Simulation summary

Within r²SCAN, Si at infinite dilution in CaPdIn<sub>2</sub> [Cmcm, No. 63] (remark: it replaces In) is found to have a solution energy referenced to the solute chemical potential at saturation of 0.60 eV and a solute misfit volume of -8.7 Å³ per solute atom.